## PtCa2Ge2 [#127]
r²SCAN results
interband ε2 (3 eV): 21
interband ε2 (5 eV): 7.2

## FeWTa2 [#123]
r²SCAN results
mean Bader basin volume (Ta): 14.9 Å³
mean Bader basin volume (W): 18.6 Å³
mean Bader basin volume (Fe): 14.6 Å³

## NaBrCl3 [#1]
r²SCAN+rVV10 results
mean Bader basin volume (Na): 10.3 Å³
mean Bader basin volume (Br): 31.8 Å³
mean Bader basin volume (Cl): 30.2 Å³

## VAc2CaO6 [#14]
r²SCAN+U results
nearest neighbours (V–O): 1.89 Å
nearest neighbours (Ca–O): 2.27 Å
nearest neighbours (Ac–O): 2.51 Å

## Ga6CuRu5 [#71]
r²SCAN results
electrons per atom (filled shells, Ru 4d): 7.5
band centre from the Fermi level (filled shells, Ru 4d): -2.11 eV
electrons per atom (filled shells, Cu 3d): 9.7
band centre from the Fermi level (filled shells, Cu 3d): -3.32 eV
electrons per atom (filled shells, Ga 4s): 1.0
band centre from the Fermi level (filled shells, Ga 4s): -7.53 eV

## TiCl3 [C2/c]
r²SCAN+U+rVV10 results
mean Bader basin volume (Ti): 9.5 Å³
mean Bader basin volume (Cl): 28.9 Å³

## ZrPuBa2O6 [#225]
r²SCAN+U results
volume: 16 Å³ per atom

## NbTi4SiSb2 [#140]
r²SCAN results
plasma frequency: 2.57 eV
rms Fermi velocity: 2.41 ×10⁵ m/s
resistivity times mean free path: 20.5 ×10⁻¹⁶ Ω m²
lowest plasma frequency: 2.19 eV
highest plasma frequency: 3.20 eV
resistivity times mean free path along best axis: 16.0 ×10⁻¹⁶ Ω m²